Calculated properties

[r2SCAN+rVV10] H3SiNMe2 adsorbed on the clean Au(111) surface, undissociated, 0.86 molecules/nm² (remark: this method missed its lab check; the real surface's reconstruction is left out): adsorption energy, negative when adsorption is favourable = -0.94 eV